First-principles data

At the r²SCAN+U level, Cr2 Mn1 O6 [P42/mnm, no. 136] shows a theoretical density of 5.00 g cm⁻³ and a DOS at the Fermi level of 0.092 per eV per atom. At the TASK level, As1 Cd1 Rb1 [P-6m2, no. 187] shows an excess of the minimum direct energy gap over E_g (DFT, TASK functional) of 0.09 eV. According to r²SCAN linear response, Br2 Cl2 Cu1 K2 [Cmmm, no. 65] has a magnon bandwidth from linear-response theory of 31 meV, a paramagnetic Curie temperature θ_p from linear-response theory of -58 K and a spin-wave velocity v_sw from linear-response theory of 24.7 km s⁻¹. According to HSE, O6 Si2 Ti1 [C2, no. 5] has a cell volume per atom of 14.9 Å^3/atom. According to r²SCAN+U+rVV10, Li1 Ni1 O2 [I41/amd, no. 141] has a largest atom-resolved magnetic moment of 0.98 μB, a net magnetization of 0.00 T and a FM stabilisation energy against the most favourable competing order of -6.7 meV per magnetic atom. According to r²SCAN+rVV10, Cu1 Hf1 S3 Tl1 [Cmcm, no. 63] has a bulk modulus K of 52 GPa. According to r²SCAN+U, F5 H1 Mn2 Rb2 [Cm, no. 8] has a cell volume per atom of 15.0 Å^3/atom. At the r²SCAN level, Li6SmOs [P4/nmm] shows a theoretical density of 3.74 g cm⁻³, an energy relative to the most stable decomposition products of 107 meV per atom and a DOS at the Fermi level of 0.56 per eV per atom. According to r²SCAN+rVV10, Bi1 Gd1 S3 [R3c, no. 161] has a heat of formation of -1.36 eV atom⁻¹. At the r²SCAN level, Hg2 Na3 Pd3 [I-42d, no. 122] shows a cell volume per atom of 18.3 Å^3/atom. According to r²SCAN, Heusler MgNi2In [Fm-3m] has a theoretical density of 7.44 g cm⁻³, an energy relative to the most stable decomposition products of 15 meV per atom, a cohesive energy of the solid of 3.54 eV atom⁻¹ and a DOS at the Fermi level of 0.57 per eV per atom. At the GGA-PBE level, Ag5 La6 Mg7 [P-62m, no. 189] shows a theoretical density of 5.29 g cm⁻³, an energy relative to the most stable decomposition products of 16 meV per atom, a cohesive energy of the solid of 2.94 eV atom⁻¹ and a DOS at the Fermi level of 1.08 per eV per atom.